crystal	system	functional	remark	core-level Ni 2p3/2 binding-energy shift (relative to the substrate's own line) [eV]
clean NiSi(010) (Pnma setting, b the shortest axis)	surface Ni atom (bonded to 4 Si, and to C and Zn of the adsorbate; 0.3 Å above the adsorbate-free surface's top heavy atom) beside intact adsorbed ZnEt2, coverage 0.44 × 10¹⁴ cm⁻²	RPBE ΔSCF on r2SCAN+rVV10 geometries	its lab check passed, but had no case like this; the thin slab distorts; the surface is metastable, as it has a lower form; at best metastable, as a reacted form is lower	-0.63